Simulation summary

| formula | space group | theory | formation energy [eV per atom] |
|---|---|---|---|
| MnAu5Ni6 | Pmm2 | MACE-MPA-0 (machine-learned potential) | 0.12 |